* TiNiCu2 (space group P21/m), (010) surface, 7.5 Å film: HSE06 work function 3.92 eV
* AgHg$_2$BSe$_4$(100) slab (space group I$\bar{4}$), 8.6 Å thick film: HSE06 electron affinity 4.00 eV
* FeSi (space group Pm$\bar{3}$m), Fe-site Sb (Sb$_{\mathrm{Fe}}$), 1-in-16 replacement: LDA density of states within about 0.4 eV of the Fermi level 0.675 states/eV per atom, spin polarisation near the Fermi level 8.94 %, net spin moment of the cell 1.444 μB, largest spin moment on one atom 0.223 μB
* Hf4GaGeC2 (space group P-6m2), (11-20) surface, 6.5 Å film: HSE06 theoretical band gap 0.00 eV
* Cu4Pt4Au (space group Imm2): r²SCAN volume 14.0 Å³/atom
* Hf$_3$In$_4$ (space group P4/mbm): r²SCAN volume 23.2 Å³/atom
* MgPt$_2$Ga(11$\bar{2}$0) slab (space group P6$_3$/mmc), 10.6 Å thick film: GGA-PBEsol (remark: doubtful) density of states within about 0.2 eV of the Fermi level 0.450 states/eV per atom
* Y2IrIn (space group P4/mmm), (110) surface, 12.1 Å film: HSE06 theoretical band gap 0.00 eV
* IrCo2Ni (space group P-6m2): GGA-PBEsol elastic constant C12 195.0 GPa, elastic constant C13 140.7 GPa, elastic constant C33 436.5 GPa, elastic constant C44 106.6 GPa, largest spin moment on one atom 1.745 μB, Poisson's ratio (Hill average) 0.288
* Co2AlGa3 (space group Pn-3m): WC (remark: doubtful: it includes the strain energy of another functional's geometry) energy of formation -0.22 eV/atom
* Mg$_3$Zn$_3$Se$_4$Te$_2$ (space group P3m1): HISS theoretical widest gap near the Fermi level 2.278 eV, theoretical gap between filled and empty levels 2.278 eV
* GaAl$_4$As$_2$Sb$_3$ (space group R3m), Ga-site Zn (Zn$_{\mathrm{Ga}}$), 25% Zn substitution: HSE12s (remark: doubtful) theoretical widest gap near the Fermi level 0.754 eV, net spin moment of the cell 0.000 μB, largest spin moment on one atom 0.000 μB